Computed values

optB88-vdW run on rocksalt lead telluride (Fm-3m, No. 225) finished: Poisson's ratio (Voigt–Reuss–Hill average) = 0.256, polycrystalline longitudinal elastic wave velocity v_l = 3.079 km/s, transverse sound velocity v_t of the polycrystalline aggregate = 1.763 km/s, elastic-constant Debye temperature T_D = 177.3 K; vs lab value: Poisson's ratio = 0.26, longitudinal speed of sound = 2910 m/s (300 K, ultrasonic pulse-echo), transverse speed of sound = 1.61 km/s (300 K, ultrasonic pulse-echo), Debye temperature = 125 K (cubic, single crystal)
MACE-MPA-0 (machine-learned potential) run on Cu2SnCdO4 (Imm2, No. 44) (remark: not the ground state; without LO-TO splitting) finished: maximum zone-center phonon frequency (no LO-TO splitting) = 525 cm^-1
GGA-PBE run on ZnHg3 (Fm-3m, No. 225) (remark: doubtful: it includes the strain energy of another functional's geometry) finished: formation energy from the elements = 0.15 eV/atom
GFN1-xTB (tight binding) run on Ga3AlP3Sb (P3m1), +3% biaxial strain in the (10-10) plane finished: energy difference ΔE with respect to the unstrained lattice = 16.28 meV/atom, mean biaxial stress (tension positive) = 3.644 GPa
vdW-DF-C09 run on Si2GeO6 (C2, No. 5), biaxially strained by +0.8% in the (001) plane finished: effective mass of electrons = 0.60 m_e
GGA-PBE run on OsPAs (Pmn2_1, No. 31), pressure: 8 GPa finished: lowest zone-center optical phonon frequency (negative if imaginary) = 138.6 cm^-1
GGA-PBE run on Ga2CS (R3m, No. 160), [0001] axis strained uniaxially by -2% finished: lattice constant a = 3.520 Å, length of lattice vector c = 18.27 Å, ρ = 4.662 g/cc, ⟨d_NN⟩ = 2.079 Å, minimum distance from Ga to its nearest neighbors = 1.953 Å, maximum first-shell bond length around gallium = 2.062 Å
GGA-PBE run on Na6CTe (Pmmm, No. 47) finished: average DOS within approximately ±0.2 eV of the Fermi level = 0.258 states/eV per atom